Simulation summary

At the r2SCAN+rVV10 level, TlTaS3 (Pnma) shows a CBM effective mass of 0.83 m0.

At the DFT-r2SCAN level, BaLa2Sn3O10 (P4/mmm) shows a CBM effective mass of 0.30 m0.

At the DFT-r2SCAN level, NaAg3O2 (Ibam, orthorhombic) shows a CBM effective mass of 1.03 m0.

At the DFT-PBE level, Li2PbO2 (Fdd2, orthorhombic) shows a CBM effective mass of 0.51 m0.

At the DFT-r2SCAN level, CaB3C4N (P-6m2, hexagonal) shows a CBM effective mass of 0.59 m0.

At the DFT-r2SCAN level, Na2TlBO3 (Pmmn, orthorhombic) shows a CBM effective mass of 0.67 m0.

At the r2SCAN+rVV10 level, NaCrSe2 (R-3m, rhombohedral) shows a CBM effective mass of 0.54 m0.

At the DFT-r2SCAN level, Cd5Se4I2 (P-4m2) shows a CBM effective mass of 0.18 m0.